Simulation summary

According to HSE06 hybrid DFT, monoclinic Sr3CaCu2O6 (Cm) has an electronic permittivity of 4.19, a refractive index of 2.05, a birefringence of 0.327, a reflectance below the gap of 0.118 and an electronic polarisability of 20.6 Å³ per formula unit.
At the HSE06 hybrid DFT level, Ca2MnF6 (P42/mnm) shows an electronic permittivity of 2.05, a refractive index of 1.43, a birefringence of 0.029, a reflectance below the gap of 0.031 and an electronic polarisability of 8.28 Å³ per formula unit.